{"formula": "trigonal C2 Ge1 Si1", "sg": "P3m1", "case": "ordering with P3m1 symmetry, 12% of pairs unlike", "xc": "LAK", "remark": "doubtful: it includes the strain energy of another functional's geometry", "energy difference ΔE with respect to the P3m1 arrangement having 25% dissimilar-atom pairs [meV/atom]": 1.273}